First-principles data

compound & space group & functional & remark & formation enthalpy [eV atom⁻¹] \\
\hline
MgHgCd2Te4 & R3m & HSE06 & - & -0.63 \\
LiIn2GaI4 & P2/m & r2SCAN & - & -0.77 \\
Zr5MoSi4 & P4/m & optB88-vdW & doubtful: it includes the strain energy of another functional's geometry & -0.79 \\
ordered LaAs0.8Sb0.2 & R-3m & HSE06 & doubtful: it includes the strain energy of another functional's geometry & -1.76 \\